Simulation summary

[rVV10] ordered P2Se0.5S0.5 in No. 2 (remark: doubtful: the gap is so narrow that the bands may be inverted): electron effective mass = 0.35 m_e
[r²SCAN] TaNiRhZn in No. 119, with the lattice vectors of TaIrRhZn (remark: doubtful: two programs disagree under PBEsol): resistivity times mean free path, ρλ (in the basal plane) = 25.70 10⁻¹⁶ Ω m²
[HSE12s] rhombohedral MoB2: density of states within about 0.2 eV of the Fermi level = 0.256 states/eV per atom
[mBEEF] YLuVAsO8 in No. 119: volume = 13 Å³/atom
[PBEsol+SOC] BaLaFeO4 in No. 107: computed band gap = 0.0 eV
[HSE06] B4PAs2Sb in No. 25, (100) in-plane biaxial strain of +0.5%: computed smallest direct gap = 1.367 eV
[PBEsol] RbK2LaCl6 in R3, +4.5% uniaxial strain along [0001]: computed smallest direct gap = 4.829 eV
[Stillinger-Weber (force field)] HgCd3Se4 in P-43m: volume = 28 Å³/atom